Calculated properties

β-Si3N4(0001) functionalized with 6.0 NH2 and 6.0 NH per square nanometer, reaction N-H* + SiH2(NMe2)2 → N-SiH2(NMe2)* + HNMe2 (first ligand exchange), simulation cell of area 1.50 nm²
functional: r2SCAN+rVV10
d_Si–N (newly formed bond, final state): 1.71 Å